DFT results

When AlCpI2 adsorbed on Al/Rh-terminated RhAl(110) is calculated with rev-vdW-DF2 (remark: some starts fell apart, so it may be short-lived), the shortest bond from adsorbate Al to surface Rh is 2.55 Å, the shortest bond from adsorbate Al to surface Al is 2.60 Å, the shortest bond from adsorbate C to surface Rh is 2.25 Å, the shortest bond from adsorbate I to surface Rh is 2.90 Å, the Al-C bond length within the adsorbate is 2.04 Å and the longest C-C bond length within the adsorbate is 1.52 Å.

We ran rev-vdW-DF2 on Al(hfac)(CH3)2 adsorbed on Rh(211) (hfac: hexafluoroacetylacetonate) (remark: some starts fell apart, so it may be short-lived) and found that its shortest bond from adsorbate Al to surface Rh is 2.52 Å, its shortest bond from adsorbate C to surface Rh is 2.14 Å, its shortest bond from adsorbate O to surface Rh is 2.12 Å, its longest Al-C bond length within the adsorbate is 2.34 Å, its longest O-C bond length within the adsorbate is 1.41 Å and its longest C-C bond length within the adsorbate is 1.53 Å.